Calculated properties

| formula | space group | functional | volume [Å³ per atom] |
|---|---|---|---|
| CaRbAs | P4/nmm | PET-OMat-S+D3(BJ) (machine-learned potential) | 34.0 |
| In$_2$BaTe$_4$ | I422 | DFT (PBEsol) | 36.1 |